compound & system & theory & remark & computed mean position of the second-lowest majority-spin-channel impurity band within the gap with respect to the valence-band top [eV] & computed minimum energy of the second-lowest majority-spin defect band within the gap, measured from the valence-band edge [eV] & computed second-lowest majority-spin in-gap impurity band, top above E$_{VBM}$ [eV] & filled fraction of the second-lowest in-gap impurity band (majority spin) [%] & W weight of the second-lowest majority-spin in-gap impurity band [%] & share of the second-lowest majority-spin intragap impurity band carried by the host atoms adjacent to the W dopant [%] \\
\hline
tungsten-doped rutile GeO$_2$ (P42/mnm), 2.08% Ge-site substitution, 7.5×10²⁰ cm⁻³ & q = 0 dopants in a periodic supercell, undoped-host r2SCAN lattice parameters, site symmetry D$_{2h}$, scalar-relativistic & TASK on r2SCAN geometries & not checked against measurements; another form is close in energy, and other methods may prefer it & 3.07 & 3.06 & 3.07 & 100 & 70 & 19 \\